With harmonic transition-state theory on rev-vdW-DF2, we obtain for the reaction SiHF2* → SiF2* + H* on Si-terminated C54-TiSi2(111) (remark: this method missed its lab check on barriers) a log10 of the rate constant of the forward reaction in s⁻¹ at 200 °C of 10.0, a log10 of the rate constant of the forward reaction in s⁻¹ at 300 °C of 10.4, a log10 of the rate constant of the forward reaction in s⁻¹ at 400 °C of 10.6 and a log10 of the reverse rate constant in s⁻¹ at 300 °C, per site at unit coverages of 9.2. With harmonic transition-state theory on rev-vdW-DF2, we obtain for H loss from cyclo[CCH(O)CH₂CH₂CCHCH₂CH₂]* to the surface, giving cyclo[CCH(O)CH₂CH₂CCHCH₂CH]* + H*, on Ir(111) (remark: this method missed its lab check on barriers) a log10 of the rate constant of the forward reaction in s⁻¹ at 200 °C of 12.2, a log10 of the rate constant of the forward reaction in s⁻¹ at 300 °C of 12.4, a log10 of the rate constant of the forward reaction in s⁻¹ at 400 °C of 12.5 and a log10 of the reverse rate constant in s⁻¹ at 300 °C, per site at unit coverages of 6.0. With harmonic transition-state theory on r2SCAN+rVV10//rev-vdW-DF2, we obtain for the reaction Cu(cod)* → Cu(cyclo[CH2CH2CHCHCH2CHCHCH])* + H* on Cu(111) (cod: 1,5-cyclooctadiene) (remark: the same calculation in rev-vdW-DF2 missed its lab check on barriers; the barrier may be too low, as DFT didn't follow the whole path) a log10 of the rate constant of the forward reaction in s⁻¹ at 200 °C of 0.3, a log10 of the rate constant of the forward reaction in s⁻¹ at 300 °C of 2.5, a log10 of the rate constant of the forward reaction in s⁻¹ at 400 °C of 4.1 and a log10 of the reverse rate constant in s⁻¹ at 300 °C, per site at unit coverages of 8.0. With harmonic transition-state theory on rev-vdW-DF2, we obtain for c-[CCCH₂CH₂CHCHCH₂CH]* + O* → c-[CCCH₂CH₂CCHCH₂CH]* + OH* on Ru(0001) (remark: this method missed its lab check on barriers) a log10 k_fwd (s⁻¹ per site, unit coverages) at 200 °C of -0.6, a log10 k_fwd (s⁻¹ per site, unit coverages) at 300 °C of 1.9, a log10 k_fwd (s⁻¹ per site, unit coverages) at 400 °C of 3.6 and a log10 of the reverse rate constant in s⁻¹ at 300 °C, per site at unit coverages of 6.0.